Simulation summary

DFT-r2SCAN predicts that a neutral Ti vacancy in NiTi [P21/m] (under -1.5% of biaxial strain in the (010) plane, 24-atom cell) has a density of electronic states g(E) within roughly 0.4 eV on either side of the Fermi level of 0.858 states/eV per atom.

DFT-PBEsol gives the point defect N(C) in HfC [I4/mmm] (12.5% N doping, +1% biaxial strain in the (001) plane) a density of electronic states g(E) within roughly 0.4 eV on either side of the Fermi level of 0.152 states/eV per atom.

revTPSS predicts that Ta6CN2 [P312] has a density of electronic states g(E) within roughly 0.4 eV on either side of the Fermi level of 0.310 states/eV per atom.

rVV10 predicts that the point defect P(Si) (site 6 of 7) in Sn2Ge3Si7 [P3m1] (14.3% P doping) has a density of electronic states g(E) within roughly 0.4 eV on either side of the Fermi level of 0.183 states/eV per atom.

DFT-PBEsol predicts that AlBSb2 [P3m1] has a density of electronic states g(E) within roughly 0.4 eV on either side of the Fermi level of 0.129 states/eV per atom.

DFT-PBEsol predicts that Ta4Nb2C3 [Cm] has a density of electronic states g(E) within roughly 0.4 eV on either side of the Fermi level of 0.412 states/eV per atom.

Measurements on Fe3Sn (P63/mmc) find an ordered moment of 2.27 μB (D0_19, for Fe, 77 K). r2SCAN+rVV10 predicts that Fe3Sn [P63/mmc] has a density of electronic states g(E) within roughly 0.4 eV on either side of the Fermi level of 0.511 states/eV per atom, a spin polarization ratio near the Fermi energy of -24.76 % and a maximum local spin moment of 2.624 Bohr magnetons.

DFT-PBEsol gives Cu substituting for Zn in C15 HfZn2 [Fd-3m] (6.25% Cu) a density of electronic states g(E) within roughly 0.4 eV on either side of the Fermi level of 0.922 states/eV per atom.

DFT-PBEsol predicts that Ag10Cu2Sn3Sb [Pm] has a density of electronic states g(E) within roughly 0.4 eV on either side of the Fermi level of 0.260 states/eV per atom.

DFT-PBEsol predicts that InWO3 [Pm-3m] (remark: doubtful) has a density of electronic states g(E) within roughly 0.4 eV on either side of the Fermi level of 0.248 states/eV per atom.

revPBE predicts that the point defect Al(Fe) in filled skutterudite LaFe4P12 (12.5% Al doping) (remark: doubtful) has a density of electronic states g(E) within roughly 0.4 eV on either side of the Fermi level of 0.154 states/eV per atom.

DFT (LDA) predicts that BaSnGe2 [Cmcm] has a density of electronic states g(E) within roughly 0.4 eV on either side of the Fermi level of 0.356 states/eV per atom and a mixing energy relative to BaSn3 and BaGe3 in the P63/mmc structure of 30.55 meV per atom.